Calculated properties

When thermal ALD of TiSi2 on Si/Ti-terminated C54-TiSi2(131) (axes a < b < c) from Ti(N(CH3)2)3Cp, then Si2Cl6, then H2 (doses: 10 Pa for 2 s then 100 Pa for 10 s then 100 Pa for 10 s, with 5 s purges) is calculated with a mean-field microkinetic model on RPBE//rev-vdW-DF2 (worse than guessing on published processes) (remark: this model missed its lab check; the precursor already loosens a ligand as it lands; the model has no sink for the precursor's carbon, so any that stays limits growth; saturation is unsure, as dense layers rebuild the surface; no growth of TiSi2; that may be false, as this functional puts deposition too far uphill), the net Si growth per cycle (100 °C) is 0.00 atoms/nm², the net Ti growth per cycle (100 °C) is 0.00 atoms/nm², the net Si growth per cycle (200 °C) is 0.00 atoms/nm², the net Ti growth per cycle (200 °C) is 0.00 atoms/nm², the net Si growth per cycle (300 °C) is 0.00 atoms/nm² and the net Ti growth per cycle (300 °C) is 0.00 atoms/nm².